{"compound": "rhombohedral Ba2AgSi", "space_group": "No. 160", "method": "HSE", "lowest optical phonon at the zone centre (negative if imaginary) [cm⁻¹]": 60.15}
{"compound": "orthorhombic FeAu5", "space_group": "No. 65", "method": "PET-OMat-S (machine-learned potential)", "volume [Å³/atom]": 17.2}
{"compound": "VRuCuZn", "space_group": "F-43m", "method": "r²SCAN", "density [g/cm³]": 8.950, "mean distance to the nearest neighbour [Å]": 2.568, "lattice constant a [Å]": 5.930, "mean distance from the Cu site to its 8 nearest neighbours [Å]": 2.568}
{"compound": "triclinic Zn2SnSiSb2P2", "space_group": "No. 1", "method": "GGA-PBEsol", "remark": "doubtful", "static permittivity": 17.6}
{"compound": "cubic TiAgCu4", "space_group": "No. 216", "system": "[001], [110] shear strain component = +1.5%", "method": "PET-OMat-S (machine-learned potential)", "lowest optical phonon at the zone centre (negative if imaginary) [cm⁻¹]": 87.17}
{"compound": "cubic Y4O", "space_group": "No. 221", "system": "fixed La4O cell", "method": "DFT-LDA", "density of states within about 0.2 eV of the Fermi level [states/eV per atom]": 1.300}
{"compound": "tetragonal AgScGeS4", "space_group": "No. 82", "method": "GGA-PBEsol", "hole mass (harmonic mean over directions) [m_e]": 1.793, "shear modulus (Hill average) [GPa]": 7.77, "Young's modulus (Hill average) [GPa]": 21.38, "elastic constant C11 [GPa]": 36.69, "elastic constant C12 [GPa]": 18.66}
{"compound": "rhombohedral NaGdSe2", "space_group": "No. 166", "system": "(0001) biaxial strain, ε = -2.4%", "method": "r²SCAN", "net moment [μB/atom]": 1.75}